First-principles data

Task: estimate the r²SCAN result for an In atom (neighbours O at 2.11, 2.12, 2.14, 2.14 and 2.36 Å; nearest metal Ga at 3.03 Å; 5.39 Å from the defect) at an O vacancy holding one H (charge 0; as H on metal; the missing O was bonded to 1 In, 1 Ga and 1 Zn; nearest metals Zn at 1.7 Å, Ga at 1.9 Å, In at 2.8 Å, Ga at 3.2 Å and Zn at 3.7 Å) in underdense amorphous InGaZnO$_{4}$ of density 4.75 g/cm³ (remark: not checked against measurements; a learned potential made the glass; it may ionize in a larger cell; this method's Ga and In couplings were 30 to 70% too small in two measured radicals; the isotropic part lacks core polarization; this form is never the stable one in HSE06).
Answer: a$_{iso}$(¹¹⁵In) 390 MHz, smallest-magnitude eigenvalue of the In-115 hyperfine matrix 384 MHz, principal hyperfine parameter A$_{ii}$ of ¹¹⁵In (second largest in magnitude) 384 MHz and ¹¹⁵In hyperfine interaction along the principal axis of strongest coupling 402 MHz